Relaxed structures from a DFT study of Cr on Sn's site in SnO2 (P42/mnm)

They can include metastable forms and reference structures, such as a clean host or a free molecule. Learned potentials proposed many of the starting structures, and made any amorphous part.

A periodic cell (CrO80Sn39, net moment 2 μB), relaxed in r2SCAN:
120
Lattice="9.5192 -4.7596 -6.4013 -4.7596 -9.5192 6.4013 -9.5192 4.7596 -6.4013" pbc="T T T"
O 0.888 -0.891 -11.301
O 1.429 -3.287 -9.612
O -1.451 -1.447 -9.6
Sn 0 0 -9.647
O -3.278 1.443 -9.609
O -3.839 -5.693 -7.994
O -0.94 -3.843 -7.998
O 3.823 -3.832 -8.007
Sn -2.387 -2.373 -8.001
Sn 2.362 -2.377 -8.004
O -3.843 -0.916 -7.998
O 0.915 -0.919 -8.017
O -5.689 0.941 -8.009
O -3.388 -8.15 -6.401
O -1.484 -6.253 -6.401
O 3.303 -6.213 -6.401
Sn -4.763 -4.754 -6.401
Sn -0.019 -4.772 -6.401
Sn 4.75 -4.746 -6.401
O -3.307 -3.301 -6.401
O 1.439 -3.305 -6.401
O 6.196 -3.287 -6.401
O -1.459 -1.455 -6.401
O -6.224 -1.447 -6.401
Sn -4.772 0.021 -6.401
Sn 0 0 -6.401
O -8.051 1.433 -6.401
O -3.294 1.46 -6.401
O -5.648 -8.627 -4.9
O -0.933 -8.612 -4.807
O 3.845 -8.593 -4.803
Sn -7.114 -7.16 -4.812
Sn -2.41 -7.176 -4.809
Sn 2.38 -7.139 -4.801
Sn 7.169 -7.102 -4.809
O -3.839 -5.693 -4.808
O 0.915 -5.685 -4.802
O 5.692 -5.666 -4.807
O -5.673 -3.827 -4.795
O -0.94 -3.843 -4.804
O 3.823 -3.832 -4.795
Sn -7.14 -2.379 -4.799
Sn -2.387 -2.373 -4.8
Sn 2.362 -2.377 -4.798
O -8.606 -0.932 -4.794
O -3.843 -0.916 -4.803
O 0.915 -0.919 -4.785
O -5.689 0.94 -4.793
Sn -7.166 2.401 -4.812
O -1.482 -10.962 -3.208
Sn 0.001 -9.527 -3.199
Sn 4.774 -9.515 -3.201
O -3.309 -8.072 -3.199
O 1.457 -8.066 -3.203
O 6.226 -8.05 -3.212
O -6.189 -6.232 -3.21
O -1.467 -6.228 -3.212
O 3.302 -6.212 -3.203
Sn -9.518 -4.768 -3.202
Sn -4.745 -4.755 -3.199
Sn -0.015 -4.764 -3.201
Sn 4.758 -4.751 -3.199
O -8.062 -3.307 -3.198
O -3.293 -3.29 -3.188
O 1.429 -3.287 -3.19
O -10.986 -1.469 -3.188
O -6.217 -1.452 -3.198
O -1.451 -1.447 -3.202
Sn -9.535 -0.004 -3.199
Sn -4.761 0.009 -3.202
Sn 0 0 -3.155
O -3.278 1.443 -3.192
Sn 2.405 -11.919 -1.589
O 0.929 -10.459 -1.607
O -5.675 -8.599 -1.615
O -0.917 -8.602 -1.597
O 3.846 -8.587 -1.606
Sn -7.122 -7.141 -1.602
Sn -2.373 -7.145 -1.6
Sn 2.38 -7.139 -1.601
O -8.583 -5.686 -1.605
O -3.82 -5.675 -1.597
O 0.913 -5.691 -1.606
O -10.453 -3.853 -1.593
O -5.675 -3.833 -1.598
O -0.922 -3.825 -1.593
Sn -11.929 -2.417 -1.592
Sn -7.14 -2.38 -1.6
Sn 2.354 -2.359 -1.589
Sn -2.351 -2.342 -1.592
O -8.605 -0.926 -1.598
O -3.826 -0.906 -1.593
O 0.888 -0.891 -1.5
O -1.465 -10.978 0
O 3.291 -10.952 0
Sn 0.012 -9.54 0
O -3.301 -8.064 0
O 1.464 -8.072 0.001
O -10.956 -6.231 0
O -6.199 -6.214 0
O -1.453 -6.218 0
Sn -9.51 -4.773 0
Sn 0.003 -4.765 0
Sn -4.741 -4.747 0
O -8.063 -3.306 0.001
O -3.276 -3.266 0
O -1.372 -1.368 0
Cr 0 0 0
O 0.929 -10.459 1.608
O -5.675 -8.599 1.616
O -0.917 -8.602 1.598
Sn -7.122 -7.141 1.603
Sn -2.373 -7.145 1.601
O -8.583 -5.686 1.606
O -3.82 -5.675 1.598
O -0.921 -3.825 1.593
O -1.482 -10.962 3.209
O -3.309 -8.072 3.2
O -6.189 -6.232 3.211
O -5.648 -8.628 4.901

A periodic cell (CrO80Sn39, charge -1, net moment 3 μB), relaxed in r2SCAN:
120
Lattice="9.5192 -4.7596 -6.4013 -4.7596 -9.5192 6.4013 -9.5192 4.7596 -6.4013" pbc="T T T"
O 0.904 -0.908 -11.249
Sn 0 0 -9.652
O 1.44 -3.304 -9.603
O -1.46 -1.451 -9.594
O -3.298 1.456 -9.6
O -3.831 -5.676 -8.002
O -0.936 -3.837 -8
O 3.82 -3.834 -8.001
Sn -2.391 -2.372 -8.005
Sn 2.363 -2.377 -8.004
O -3.851 -0.914 -7.996
O 0.916 -0.92 -8.012
O -5.701 0.942 -8.007
O -3.331 -8.094 -6.401
O -1.46 -6.231 -6.401
O 3.303 -6.214 -6.401
Sn -4.759 -4.761 -6.401
Sn -0.017 -4.766 -6.401
Sn 4.759 -4.75 -6.401
O -3.309 -3.298 -6.401
O 1.44 -3.303 -6.401
O 6.194 -3.284 -6.401
O -1.464 -1.453 -6.401
O -6.226 -1.446 -6.401
Sn -4.78 0.028 -6.401
Sn 0 0 -6.401
O -8.052 1.431 -6.401
O -3.298 1.461 -6.401
O -5.664 -8.61 -4.847
O -0.915 -8.607 -4.797
O 3.837 -8.596 -4.803
Sn -7.101 -7.171 -4.807
Sn -2.409 -7.178 -4.82
Sn 2.38 -7.139 -4.801
Sn 7.168 -7.1 -4.82
O -3.831 -5.676 -4.8
O 0.922 -5.682 -4.803
O 5.674 -5.671 -4.797
O -5.673 -3.823 -4.798
O -0.936 -3.837 -4.803
O 3.82 -3.834 -4.801
Sn -7.14 -2.379 -4.8
Sn -2.391 -2.372 -4.797
Sn 2.363 -2.377 -4.798
O -8.606 -0.936 -4.797
O -3.851 -0.914 -4.806
O 0.916 -0.92 -4.79
O -5.701 0.942 -4.795
Sn -7.178 2.412 -4.807
O -1.462 -10.975 -3.199
Sn 0.008 -9.534 -3.198
Sn 4.773 -9.512 -3.203
O -3.3 -8.068 -3.193
O 1.46 -8.067 -3.201
O 6.22 -8.047 -3.217
O -6.2 -6.215 -3.202
O -1.461 -6.231 -3.217
O 3.299 -6.211 -3.201
Sn -9.511 -4.774 -3.203
Sn -4.746 -4.753 -3.198
Sn -0.014 -4.766 -3.203
Sn 4.751 -4.745 -3.198
O -8.059 -3.308 -3.2
O -3.299 -3.288 -3.184
O 1.44 -3.304 -3.199
O -10.98 -1.471 -3.184
O -6.221 -1.451 -3.2
O -1.46 -1.451 -3.208
Sn -9.533 -0.006 -3.198
Sn -4.768 0.015 -3.203
Sn 0 0 -3.151
O -3.298 1.456 -3.202
Sn 2.418 -11.931 -1.594
O 0.941 -10.46 -1.606
O -5.676 -8.598 -1.61
O -0.909 -8.604 -1.595
O 3.846 -8.583 -1.603
Sn -7.123 -7.142 -1.602
Sn -2.369 -7.146 -1.604
Sn 2.38 -7.139 -1.601
O -8.58 -5.685 -1.6
O -3.824 -5.682 -1.598
O 0.913 -5.695 -1.603
O -10.434 -3.847 -1.604
O -5.682 -3.836 -1.598
O -0.93 -3.843 -1.601
Sn -11.928 -2.419 -1.581
Sn -7.14 -2.379 -1.6
Sn -2.351 -2.34 -1.581
Sn 2.341 -2.347 -1.594
O -8.597 -0.923 -1.598
O -3.845 -0.912 -1.603
O 0.904 -0.908 -1.553
O -1.462 -10.979 0
O 3.292 -10.949 0
Sn 0.02 -9.546 0
O -3.296 -8.065 0
O 1.466 -8.073 0
O -10.954 -6.234 0
O -6.2 -6.215 0
O -1.451 -6.221 0
Sn -9.519 -4.769 0
Sn -4.743 -4.752 0
Sn -0.001 -4.757 0
O -8.063 -3.305 0
O -3.3 -3.287 0
O -1.429 -1.424 0
Cr 0 0 0
O 0.941 -10.46 1.606
O -5.676 -8.598 1.611
O -0.909 -8.604 1.595
Sn -7.123 -7.142 1.603
Sn -2.369 -7.146 1.604
O -8.58 -5.685 1.6
O -3.824 -5.682 1.599
O -0.93 -3.843 1.601
O -1.462 -10.975 3.199
O -3.3 -8.068 3.193
O -6.2 -6.215 3.202
O -5.664 -8.61 4.848
